Simulation summary

Compound; Symmetry; Functional; Orbital-resolved DOS at EF for Fe 3d (eV⁻¹ per Fe atom); Orbital-resolved DOS at EF for Co 3d (eV⁻¹ per Co atom); Orbital-resolved DOS at EF for Al 3p (eV⁻¹ per Al atom)
Fe6CoAl; P4/mmm; r2SCAN meta-GGA; 0.37; 0.12; 0.22